We ran PET-MAD-S 1.6 (machine-learned potential) on HgP2 (space group I4122) and found that its ΔH<sub>f</sub> is 0.04 eV per atom.

We ran HSE06+BSE on Sr<sub>2</sub>CN<sub>2</sub>Cl<sub>2</sub> (space group C2/m) and found that its binding energy of the lowest zero-momentum exciton is 1.472 eV, its energy of the lowest optically active exciton is 5.177 eV and its RI at 589 nm (incl. excitons) is 1.887.

When Ni<sub>5</sub>Al<sub>2</sub> (space group R-3m) is calculated with EAM (force field), the bulk modulus K is 118 GPa.

When SrCdAsI (space group R-3m) (+2% biaxial strain in the (0001) plane) is calculated with DFT-LDA, the calculated energy gap is 0.36 eV.

When TaHfWMo (space group F-43m) is calculated with PBEsol+DMFT, the largest persistent d-electron local moment in the paramagnet is 0.155 μB, the maximum equal-time d-shell moment is 1.763 μB and the QP mass enhancement is 1.047.

When In<sub>3</sub>Al<sub>2</sub>P<sub>3</sub>Sb<sub>2</sub> (space group R3m) is calculated with DFT (r2SCAN), the ΔH<sub>f</sub> is -0.32 eV per atom.

We ran MS0 on Sc<sub>3</sub>Tl<sub>2</sub>InTe<sub>6</sub> (space group C2/m) and found that its ΔH<sub>f</sub> is -0.95 eV per atom.

We ran DFT-LDA on Ba<sub>2</sub>AlNbO<sub>6</sub> (space group Fm-3m) (at 1.5 GPa) and found that its ε<sub>∞</sub> (isotropic average) is 4.983, its directionally averaged long-wavelength refractive index is 2.232 and its refractive index difference n<sub>e</sub> − n<sub>o</sub> is 0.000.

We ran AM05 on Ba<sub>2</sub>AgP (space group R-3m) (on the lattice of Ba2AgAs) and found that its calculated energy gap is 0.86 eV.

When Ga<sub>2</sub>NAs (space group P3m1) (+1% biaxial strain in the (0001) plane) is calculated with HISS, the cell volume per atom is 16.6 A^3/atom.

When CrTi<sub>2</sub>SiC<sub>4</sub> (space group P3m1) is calculated with DFT (r2SCAN) (remark: without LO-TO splitting), the top zone-centre optical mode is 772 cm^-1.

When MgCd<sub>3</sub>SeTe<sub>3</sub> (space group P3m1) is calculated with TASK, the calculated direct gap E<sub>g</sub>,dir is 1.838 eV.

When Be<sub>2</sub>ScWS<sub>3</sub>O<sub>3</sub> (space group P1) is calculated with DFT (PBEsol), the bulk modulus K is 108 GPa.

When CdSiGeO5 (space group C2/c) is calculated with DFT (r2SCAN), the cell volume per atom is 10.6 A^3/atom.

When VMn<sub>3</sub> (space group Pm-3m) is calculated with SevenNet-0 (machine-learned potential), the bulk modulus K is 261 GPa.

We ran HISS on Ti<sub>6</sub>InGaN<sub>2</sub> (space group Fm-3m) and found that its near-Fermi-level density of states (DOS, window half-width ≈ 0.4 eV) is 0.775 states/eV per atom and its ω<sub>max</sub>(Γ) of the simulation cell is 625.7 cm^-1.

We ran DFT (PBEsol) on ZrTaFe<sub>2</sub> (space group P4/mmm) (on the lattice of ZrTaRu2) and found that its net magnetic moment μ is 0.28 μB/atom.

We ran LAK on Zr2AsPTeSe (space group Cm) (remark: doubtful: it includes the strain energy of another functional's geometry) and found that its ΔH<sub>mix</sub> relative to Zr<sub>2</sub>As<sub>2</sub>TeSe (Imm2) and Zr<sub>2</sub>P<sub>2</sub>TeSe (Imm2) is 0.197 meV atom⁻¹.

When Mg5ZnO6 (space group P-6m2) (+2% biaxial strain in the (11-20) plane) is calculated with DFT (PBEsol) (remark: without LO-TO splitting), the top zone-centre optical mode is 585 cm^-1.

When NaAlHfO4 (space group I-4) is calculated with r2SCAN+rVV10, the calculated direct gap E<sub>g</sub>,dir is 4.668 eV.

When RbBC (space group P63/mmc) is calculated with DFT-LDA, the elastic stiffness constant C<sub>33</sub> is 248.5 GPa, the elastic stiffness constant C<sub>44</sub> is 49.11 GPa, the ν<sub>VRH</sub> is 0.200, the isotropic aggregate V<sub>P</sub> is 7.284 km s⁻¹, the aggregate shear-wave velocity V<sub>S</sub> is 4.459 km s⁻¹ and the Debye temperature Θ<sub>D</sub> from the average sound velocity is 635.3 K.

When Zn<sub>3</sub>S<sub>2</sub>Te (space group I-4m2) (+2.4% biaxial strain in the (001) plane) is calculated with r2SCANh, the calculated direct gap E<sub>g</sub>,dir is 2.252 eV.

When Sn2GeSi (space group P3m1) is calculated with PET-OMat-S (machine-learned potential), the Hill shear modulus is 25.92 GPa, the aggregate Young's modulus Y (VRH) is 65.75 GPa, the elastic stiffness constant C<sub>11</sub> is 82.63 GPa, the elastic stiffness constant C<sub>12</sub> is 29.94 GPa, the elastic stiffness constant C<sub>13</sub> is 25.38 GPa and the elastic stiffness constant C<sub>33</sub> is 99.99 GPa.

When Gd<sub>3</sub>Pd<sub>5</sub>RhIn<sub>3</sub> (space group Imm2) is calculated with hybrid DFT (HSE06), the cell volume per atom is 19.6 A^3/atom.